We ran SOGGA on ordered Al₀.₅In₀.₅P₀.₂₅As₀.₇₅ [C2/m] (+1.2% (001) biaxial strain) and found that its electronic DOS in a window of about ±0.2 eV centered on the Fermi energy is 0.398 states/eV per atom, its E_strained − E_unstrained is 2.416 meV per atom and its mean in-plane normal stress in the tension-positive convention is 1.681 GPa.
We ran HSE06 hybrid DFT on La4As3Sb [Cmmm] and found that its electronic DOS in a window of about ±0.2 eV centered on the Fermi energy is 0.049 states/eV per atom.
We ran r²SCAN+SOC on Cu₅Al [F4̄3m] and found that its electronic DOS in a window of about ±0.2 eV centered on the Fermi energy is 0.439 states/eV per atom.
When CdAgBi [P63mc] is calculated with DFT (PBEsol), the electronic DOS in a window of about ±0.2 eV centered on the Fermi energy is 0.387 states/eV per atom.
We ran PBEsol+SOC on HfRh2Ga [I4/mmm] and found that its electronic DOS in a window of about ±0.2 eV centered on the Fermi energy is 0.272 states/eV per atom and its average v_F is 6.798 10⁵ m/s.
We ran AM05 on MnPb [P2₁3] and found that its electronic DOS in a window of about ±0.2 eV centered on the Fermi energy is 0.938 states/eV per atom, its spin polarization around the Fermi energy is -49.99 % and its highest spin moment of any atom is 3.732 Bohr magnetons.
When ZrRuZnIn [F4̄3m] is calculated with DFT-LDA, the electronic DOS in a window of about ±0.2 eV centered on the Fermi energy is 0.843 states/eV per atom and the average v_F is 3.138 10⁵ m/s.
When CaMn2Si2N [I4/mmm] is calculated with MS-PBEl (remark: not the ground state), the electronic DOS in a window of about ±0.2 eV centered on the Fermi energy is 0.608 states/eV per atom, the spin polarization around the Fermi energy is -31.72 % and the highest spin moment of any atom is 2.413 Bohr magnetons.